Simulation summary

According to LC-ωPBE-D3(BJ)/SMD//B3LYP-D4 with no outer waters, the aqueous equilibrium [Y(H2O)8]³⁺ + C2H4NO2⁻ ⇌ [Y(C2H4NO2)(H2O)6]²⁺ + 2 H2O (ligand, in any protonation state: glycinate) (remark: the same calculation in ωB97M-V/SMD missed its lab check; the method's mean absolute error on like measurements is 8.8 log units) has a log10 of the binding constant at 25 °C of 11.3.
According to hybrid DFT (HSE06), As_{i} in LiNbO3-type lithium tantalate (atoms exchanged with reservoirs of the pure elements) (remark: a lower state may be missing; not checked against measurements) has a formation energy with Fermi level at valence band top (charge -1) of 10.27 eV and a formation energy with Fermi level at valence band top (charge -3) of 19.52 eV.
According to r2SCAN+rVV10, wurtzite AlN with 4.17% In and 4.17% Y on the cation sublattice (unstressed single-domain crystal, disorder represented by a single Al44In2Y2N48 quasirandom cell) has a clamped-ion piezoelectric constant e33 of -0.47 C/m², an internal-strain part of the piezoelectric constant e33 of 2.03 C/m² and a clamped-ion elastic constant C33 of 449 GPa.
According to LAK + Boltzmann transport with a constant mean free path, AuBe5 (space group No. 216) (crystal structure from r2SCAN) (remark: the same calculation in r2SCAN missed its lab check) has an ordinary weak-field Hall coefficient at 295 K (negative if electron-like) of -1.43 ×10⁻¹⁰ m³/C.
At the rev-vdW-DF2 level, the reaction Al(N(CH3)2)Cl* → Al(N(CH3)2)* + Cl* on Al/Rh-terminated RhAl(110) shows a Al-Cl distance in the transition state (breaking bond) of 2.78 Å, a magnitude of the transition state's imaginary frequency (rigid slab) of 82 cm-1, a net Bader charge on the adsorbate in the transition state of 0.40 e and a zero-point correction to the forward barrier of -0.04 eV.
At the r2SCAN on r2SCAN+rVV10 geometries level, an O-site vacancy at the (010)-plane 180° domain wall in Pca2₁ orthorhombic HfO2 (tetragonal mode in antiphase across the wall, in-register polar layers (Pbca-like), +1 charge state, defect position (0.25, 0.25, 0.25) in nonpolar parent cell units, O site of coordination number 4, one defect every 53 Å² of wall, wall motion via oxygen crossing the cation layer) (remark: not checked against measurements) shows a barrier for the same area of wall without the defect of 0.856 eV.
According to HISS, N on O's site in amorphous Ga2O3 (at an O site originally bonded to Ga at 1.82 Å, Ga at 1.87 Å, Ga at 2.16 Å) (remark: a learned potential made the glass; not checked against measurements, and a related check on crystals missed; a single hole may be bound too weakly; one site in one model) has a transition level below conduction band (+1/0) of 1.92 eV, a transition level below conduction band (0/-1) of 2.00 eV, a transition level above valence band (+1/0) of 2.56 eV and a transition level above valence band (0/-1) of 2.48 eV.
At the rev-vdW-DF2 level, SiH3CH3(a) → CH3(a) + SiH3(a) at the Si-terminated WSi2(112) surface, tetragonal polymorph shows a C-Si distance in the transition state (breaking bond) of 2.21 Å, a magnitude of the transition state's imaginary frequency (rigid slab) of 240 cm-1, a net Bader charge on the adsorbate in the transition state of -0.15 e and a zero-point correction to the forward barrier of -0.03 eV.
According to hybrid DFT (HSE06), polar Pca2₁ ZrO2 with cation-site fractions of 12.5% Sc and 12.5% Nb (stress-free, Zr24Sc4Nb4O64 SQS supercell, one configuration) (remark: not checked against measurements) has a lattice constant a of 5.255 Å, a lattice constant b of 5.024 Å and a lattice constant c of 5.059 Å.
According to B2GP-PLYP-D3(BJ)//ωB97X-D3(BJ), the gas-phase ion-pair dissociation e⁻ + MoOI2 → MoI2⁺ + O⁻ + e⁻ (remark: not checked against measurements) has a thermochemical threshold energy at 0 K of 13.43 eV.
At the r2SCAN+rVV10 level, P21/c ZrO2 with 12.5% of the cations replaced by Ga, charge-balanced by O vacancies at 3.12% site concentration (epitaxial constraint: polar phase (111), biaxial strain +2%, orientation of lowest energy for this phase, 1 SQS, Zr28Ga4O62) shows a volume per cation site of 33.73 Å³ and a mean in-plane stress (positive if tensile) of 0.4 GPa.
At the r2SCAN+rVV10//rev-vdW-DF2 level, the reaction between surface-bound Ta(NH)F3 and one hydrogen adatom to give Ta(NH)F2 and HF, both adsorbed, on the N-terminated (10-11) face of epsilon-phase TaN (remark: the same calculation in rev-vdW-DF2 missed its lab check; only an estimate, as no saddle converged; a reactant or product has no intact minimum) shows an activation barrier from the separately adsorbed reactants of 2.94 eV.